{"compound": "LiPH2S2", "space_group": "C2/m", "method": "derived from perturbation theory for the dielectric response (r²SCAN)", "Δn (in-plane)": 0.130}
{"compound": "InOBr", "space_group": "Pmmn", "method": "derived from perturbation theory for the dielectric response (r²SCAN)", "Δn (in-plane)": 0.205}
{"compound": "BiSbO₃", "space_group": "P2₁/m", "method": "derived from perturbation theory for the dielectric response (r²SCAN)", "Δn (in-plane)": 0.168}
{"compound": "MgI3(SCN)", "space_group": "Pmn21", "method": "derived from perturbation theory for the dielectric response (r²SCAN)", "Δn (in-plane)": 0.994}